{"compound": "amorphous indium-gallium oxide (1:2 In:Ga)", "system": "O atom (bonded to 2 In and 1 Ga; 2.96 Å from the defect) at interstitial H (charge -1; as a hydroxyl; nearest metals Ga at 2.4 Å, Ga at 2.4 Å, Ga at 2.5 Å, Ga at 2.7 Å and In at 2.9 Å)", "method": "LAK on r²SCAN geometries", "remark": "such values missed their lab check; a learned potential made the glass; metals trap two of the electrons, and in HSE06 such forms are almost never as stable as charge +1; includes a lasting rearrangement of the glass", "¹⁷O NMR quadrupolar coupling parameter C_Q [MHz]": 5.22}
{"compound": "amorphous In-Ga oxide (In:Ga = 1:1)", "system": "O atom (bonded to 3 Ga; 2.68 Å from the defect) at an O vacancy (charge 0; the missing O was bonded to 1 In and 2 Ga; nearest metals Ga at 1.4 Å, In at 1.9 Å, Ga at 2.2 Å, In at 3.6 Å and Ga at 3.7 Å)", "method": "LAK on r²SCAN geometries", "remark": "such values missed their lab check; a learned potential made the glass; the sign means little, as η is near 1", "¹⁷O NMR quadrupolar coupling parameter C_Q [MHz]": -4.93}
{"compound": "SiH adsorbed on Si-terminated Mo3Si(110) precovered with 4.4 Cl per nm²", "system": "1.35 nm² cell", "method": "optB88-vdW//rev-vdW-DF2", "remark": "the same calculation in rev-vdW-DF2 missed its lab check on clean surfaces", "ΔE_form (ref. SiH4(g) and H2(g)) [eV]": -0.73}
{"compound": "one hydrogen atom adsorbed on a 1T-phase ZrS2 monolayer", "method": "transition-state theory on HSE06//r²SCAN+rVV10 with r²SCAN+rVV10's prefactor", "remark": "the same calculation in r2SCAN+rVV10 missed its lab check on barriers; the program warned about an electronic state; may depend on the cell and k-mesh", "per-path rate constant for hopping in the lowest-barrier direction at 25 °C [s⁻¹]": 640, "per-path rate constant for hopping in the lowest-barrier direction at 100 °C [s⁻¹]": 69000, "per-path rate constant for hopping in the lowest-barrier direction at 250 °C [s⁻¹]": 1.5e+07, "per-path rate constant for hopping in the lowest-barrier direction at 400 °C [s⁻¹]": 2.9e+08}
{"compound": "a shorted capacitor of polar (Pca21) Hf0.5Zr0.5O2 (001) between CoSi2(110) electrodes", "system": "8 cation planes thick, ordered alloy, fluorite-type CoSi2 strained to fit the film, abrupt single-domain model, polarization counted from cubic fluorite", "method": "HSE06 band edges on the r²SCAN+rVV10 line-up", "remark": "this method missed its lab check", "electron Schottky barrier height with polarization pointing toward the interface [eV]": 2.41}
{"compound": "the gas-phase ion-pair formation e⁻ + Zr(OMe)4(NHMe2) → Zr(OMe)4⁻ + HNMe2⁺ + e⁻", "method": "ωB97M-V//ωB97X-D3(BJ)", "remark": "not checked against measurements", "thermodynamic threshold energy at 0 K [eV]": 9.44}
{"compound": "interstitially incorporated Zn in amorphous Zn2SiO4", "system": "charge state +2, averaged over the lowest-energy site in each cell", "method": "DFT-r2SCAN", "remark": "this method missed its lab check; a learned potential made the glass", "d_min(Zn–X), X = any neighbouring atom [Å]": 1.94}
{"compound": "amorphous silicon oxycarbide with 9% C and no H (modelled as Si42C10O64)", "system": "reaction Si-C + HCl → Si-Cl + H-C of one molecule with one Si-C bond, at one 1.89 Å bond picked as typical, with the attacked Si bonded to 2 O and 2 C, and the leaving C to 4 Si at angles of 82°, 112° and 120° to the bond", "method": "r²SCAN on r²SCAN+rVV10 geometries", "remark": "the same calculation in r2SCAN+rVV10 missed its lab check on reaction energies; the glass is a bond-switching model", "reaction energy relative to the gas-phase molecule and the pristine glass (negative = exothermic) [eV]": 1.30}
{"compound": "an α-In2Se3-type monolayer of Al2SeTe2 (Se-Al-Te-Al-Te from the bottom)", "system": "the polar form is the one with its fourfold metal below, uniform polarization reversal at fixed lattice, starting with the fourfold metal below and sixfold above, s is the path length over all atoms", "method": "r²SCAN+rVV10", "remark": "not checked against measurements", "electrostatic potential difference at s = 2.9 Å (top vacuum minus bottom vacuum) [V]": 0.73, "electrostatic potential difference at s = 3.31 Å (top vacuum minus bottom vacuum) [V]": 1.13, "electrostatic potential difference at s = 3.61 Å (top vacuum minus bottom vacuum) [V]": 1.36, "electrostatic potential difference at s = 3.9 Å (top vacuum minus bottom vacuum) [V]": 1.53, "electrostatic potential difference at s = 4.24 Å (top vacuum minus bottom vacuum) [V]": 1.66, "electrostatic potential difference at s = 4.54 Å (top vacuum minus bottom vacuum) [V]": 1.73}
{"compound": "aluminum nitride", "system": "Pt on the Al site (Pt_{Al}), neutral charge state, spin magnetic moment 3 μ_B", "method": "r²SCAN + T-matrix", "remark": "not checked against measurements; leaves out scattering by the defect's spin or reorientation", "minimum resonant phonon-scattering frequency, sharp or broad, from the phase shifts δ(ω) [THz]": 2.2}
{"compound": "gallium nitride", "system": "Be–Si complex (Be_{Ga}–Si_{Ga}), charge-state-specific ground-state geometry", "method": "DFT-r2SCAN", "remark": "not checked against measurements", "defect relaxation volume for q = 0 [Å³]": -12.3, "formation energy sensitivity to equibiaxial tensile strain in the (001) plane for the defect with charge 0, ∂E_form/∂ε [meV/%]": 246, "strain derivative of the defect formation energy for uniaxial stress along [100] (tensile strain positive), charge state 0, minimum over defect orientations [meV/%]": 80, "highest slope of formation energy vs. tensile strain among defect orientations, uniaxial stress along [100], charge 0 [meV/%]": 85}
{"compound": "gaseous BMe2Ph", "system": "name: dimethyl(phenyl)borane", "method": "ωB97M-V//ωB97X-D3(BJ)", "remark": "not checked against measurements; more diffuse functions might bind the anion more", "EA (adiabatic) [eV]": 0.03, "vertical detachment energy of the anion [eV]": 0.18}
{"compound": "amorphous indium-gallium oxide (3:1 In:Ga)", "system": "Ga atom (bonded to 5 O; to 4 O without the defect; 3.59 Å from the defect) at an O vacancy with one H 3.7 Å away (charge -1; as H on metal; the missing O was bonded to 2 In and 1 Ga; the metals nearest to the vacant site are In at 2.0 Å, In at 2.0 Å, In at 3.4 Å, In at 3.4 Å and In at 3.5 Å)", "method": "DFT-r2SCAN", "remark": "not checked against measurements; a learned potential made the glass; metals trap two of the electrons, and in HSE06 such forms are almost never as stable as charge +1; without the cell's charged background, about 0.2 eV higher per unit of positive charge; with the core hole its sign may differ", "initial-state chemical shift of the Ga 1s binding energy from its mean in the defect-free film [eV]": -0.30, "ΔE_B(Ga 1s, initial state) with respect to the same site in the defect-free cell [eV]": -0.33}
{"compound": "Al3Sc", "space_group": "Pm-3m", "system": "Y migration by the vacancy mechanism, starting from Y on Al's site and a vacancy of Al, whose lowest pair has Y moved to Sc's site", "method": "optB86b-vdW on r²SCAN geometries", "remark": "not checked against measurements; the host rearranges differently round the pair and the lone vacancy", "E_b(solute–vacancy), with E_b > 0 for attraction [eV]": 0.71}
{"compound": "a-In–Ga–Zn–O with cation ratio In:Ga:Zn = 4:1:1", "system": "In atom (with a share of the trapped electrons; neighbours O at 2.08, 2.15 and 2.16 Å; nearest metal Zn at 2.74 Å; 1.78 Å from the defect) at an O vacancy with one H 4.2 Å away (charge -1; as H on metal; the missing O was bonded to 1 In and 2 Ga; the metals nearest to the vacant site are Zn at 1.7 Å, In at 1.8 Å, In at 2.3 Å, In at 2.4 Å and Ga at 3.5 Å)", "method": "DFT-r2SCAN", "remark": "a learned potential made the glass; metals trap two of the electrons, and in HSE06 such forms are almost never as stable as charge +1", "Δn_s in the atomic sphere relative to the same atom without the defect": 0.12}
{"compound": "inward diffusion of F at the Al-terminated NiAl(100) surface", "system": "the most weakly bound atom of an adsorbed layer of 10.6 F atoms/nm² (7 per cell), with the others left on the surface, from its most stable site on the surface to that up to 2.15 Å deep", "method": "BEEF-vdW on rescaled rev-vdW-DF2 geometries", "remark": "not checked against measurements; metastable, as a structure with a displaced host atom lies lower; a lower minimum on the outer side makes the barrier from there higher; the saddle leads to a state with a displaced host atom", "energy barrier for the entire pathway, neglecting zero-point vibrational energy [eV]": 1.94}
{"compound": "hydroxylated α-cristobalite SiO2(101) (single silanols, 4.9 OH/nm²)", "system": "loss peak (mostly the O-H stretch of OH bonded to Hf and Si) in the infrared difference spectrum (after less before, reacting groups only, field normal to the surface, 20 cm-1 line width) of the step O-HfCl(OH)2* + H2O → O-Hf(OH)3* + HCl (earlier: HfCl4 binds at O-H and loses Cl as HCl, then H2O replaces the grafted group's Cl with OH, releasing HCl (twice)), simulation cell of 1.6 nm²", "method": "r²SCAN+rVV10", "remark": "such values missed their lab check in r2SCAN+rVV10; the product may have lower forms", "ω_harm [cm^-1]": 3680}
{"compound": "fluorinated (-111) face of monoclinic-phase HfO2 carrying 18.3 fluorine atoms per square nanometer", "system": "F atom (bonded to Si; one of 3 alike) of intact adsorbed SiF4, at a coverage of 0.76/nm²", "method": "HSE06 ΔSCF on r²SCAN+rVV10 geometries", "remark": "not checked against measurements; the surface is metastable, as it has a lower form", "F 1s binding energy shift relative to F bonded to Si in gas-phase SiF4 [eV]": -0.40}
{"compound": "Pca2₁ HfO2 with 6.25% Pr on cation sites, compensated by vacancies on 1.56% of O sites", "system": "zero stress, one Hf30Pr2O63 SQS supercell, coherent switching path through the t-phase", "method": "DFT (LDA)", "remark": "the same calculation in r2SCAN+rVV10 missed its lab check; the tetragonal structure is distorted; real films switch at far lower fields", "intrinsic coercive field from the maximum slope of the switching path, forward [MV/cm]": 20.3, "ideal coercive field from the steepest point of the switching energy profile, backward [MV/cm]": 15.5}
{"compound": "bare MgO(100) surface", "system": "C atom (bonded to 2 H, N and C; one of 4 alike) of intact adsorbed Hf(NEtMe)4, at a coverage of 0.71/nm²", "method": "HSE06 ΔSCF on r²SCAN+rVV10 geometries", "remark": "its lab check passed, but had no case like this", "binding energy E_b of the carbon 1s level with respect to the vacuum level of the surface without adsorbates (calibrated to one measured line) [eV]": 290.11}
{"compound": "CH2CCH2O(a) → CHCCH2O(a) + H(a) on the Co(0001) facet", "method": "harmonic transition-state theory on RPBE//rev-vdW-DF2", "log10 of the forward rate constant in s⁻¹ at 200 °C": 10.0, "log10 of the forward rate constant in s⁻¹ at 300 °C": 10.5, "log10 of the forward rate constant in s⁻¹ at 400 °C": 10.8, "log10 k_b (s⁻¹ per site, unit coverages) at 300 °C": 5.4}
{"compound": "rhombohedral molybdenum disulfide", "system": "Er on the Mo site (Er_{Mo})", "method": "DD-RSH-CAM", "remark": "a charge may not be stable; this method missed its lab check", "lowest stable defect charge state [e]": -3}
{"compound": "encounter complex in the gas-phase protolytic reaction of InClI2 with HI yielding InI3 and HCl", "system": "total electron spin 0", "method": "r²SCAN-D4//ωB97X-D3(BJ)", "remark": "not checked against measurements", "relative enthalpy ΔH at 298 K (isolated reactants taken as zero) [kJ mol⁻¹]": -24.7}
{"compound": "an extra Co atom in amorphous SiO2 with one OH group to six Si", "system": "charge +1, Fermi level at mid-gap, mean over cells' lowest sites", "method": "r²SCAN+rVV10 on r²SCAN geometries", "remark": "not checked against measurements; the glass is a bond-switching model", "solution energy with respect to elemental bulk Co [eV]": 2.08, "E_sol (ref. free Co atom) [eV]": -2.81}
{"compound": "otherwise unpassivated InN(10-10) surface", "system": "reaction NH3(g) + C2H5* → NH2* + C2H6(g) (exchange with a surface group; the molecule's H atom bonds to the surface group's C atom, and the rest of the molecule stays on the surface) at a surface In atom, next to an H-covered N atom, in-plane cell area 1.61 nm²", "method": "rev-vdW-DF2//r²SCAN+rVV10", "remark": "not checked against measurements; includes a rearrangement after desorption", "desorption energy E_des (gaseous product) [eV]": -0.36}
{"compound": "gallium oxide", "space_group": "R-3c", "system": "corundum phase, under uniaxial tensile stress in the [2-1-10] direction", "method": "DFT-r2SCAN", "lateral strain ε_lat normal to the plane containing the load axis and [01-10] at 1% longitudinal tensile strain [%]": -0.2, "lateral strain ε_lat normal to the plane containing the load axis and [01-10] at 2.5% longitudinal tensile strain [%]": -0.5, "lateral strain ε_lat normal to the plane containing the load axis and [01-10] at 5% longitudinal tensile strain [%]": -1.0, "lateral strain ε_lat normal to the plane containing the load axis and [01-10] at 7.5% longitudinal tensile strain [%]": -1.4, "lateral strain ε_lat normal to the plane containing the load axis and [01-10] at 10% longitudinal tensile strain [%]": -1.9}
{"compound": "rutile TiO2", "space_group": "P42/mnm", "system": "Os on Ti's site, charge +1, spin 3/2, about D2h symmetry, nucleus: O with 3 Ti at 1.89 to 2.01 Å, 4.61 Å from the atom with the most spin, mean of 4 alike", "method": "PBEsol on HSE06 geometries", "remark": "the sign means little, as η is near 1", "¹⁷O C_Q [MHz]": 1.04}
{"compound": "gas-phase reaction Ru(C2H5)Cp(CO)2 + Si(OH)(OSiH3)3 → Ru(OSi(OSiH3)3)Cp(CO)2 + C2H6", "system": "second reactant: a molecular model of a lone silanol; surface modeled: silica", "method": "PBE0-D3(BJ)//ωB97X-D3(BJ)", "remark": "not checked against measurements; a lower saddle may exist", "enthalpy of the singlet transition state for step 1 of 2 relative to the separated reactants at 298 K [kJ mol⁻¹]": 116.1}
{"compound": "TS for the homogeneous vapor-phase exchange of ligands that converts Ta(CH3)3I2 and Al(CH3)3 into Ta(CH3)4I and Al(CH3)2I", "system": "on the singlet potential energy surface", "method": "ωB97X-D3(BJ)", "forming Al–I bond length [Å]": 2.83, "Mayer bond index for the forming Al-I bond": 0.34}
{"compound": "Cu(111) (clean)", "system": "band of the bend of CH bonded to two C and Ru (mixed with the C-C stretch of CH bonded to two C and Ru; the 4th highest in wavenumber of 6 such; 2 modes per cell) at the reacting site after the step RuCp2 → Ru(C5H5)* + C5H5*, simulation cell of 0.9 nm²", "method": "rev-vdW-DF2", "remark": "not checked against measurements; the product may have lower forms", "per-cell infrared absorption intensity for light polarized normal to the surface [km/mol]": 0.5}
{"compound": "bare (100)-oriented germanium surface with asymmetric dimers in a primitive (2×2) pattern", "system": "C atom (in C4H10AlO; bonded to H, O and 2 C) of the adsorbed product of the step AlMe2(OiPr) → AlMe(OiPr)* + Me*, at a coverage of 0.78/nm²", "method": "HSE06 ΔSCF on r²SCAN+rVV10 geometries", "remark": "not checked against measurements; the product may have lower forms; less sure, as electrons probably drifted into a level that the hole pulls down", "C 1s XPS chemical shift vs. C bonded to H, O and 2 C in gaseous dimethylaluminium isopropoxide [eV]": -0.16}
{"compound": "lone Ta adatom on 3% biaxially compressed Ti(0001)", "method": "r²SCAN+rVV10", "remark": "not checked against measurements; the clean slab's structure differs between functionals", "E_a for hopping along the fast-diffusion direction [eV]": 0.004}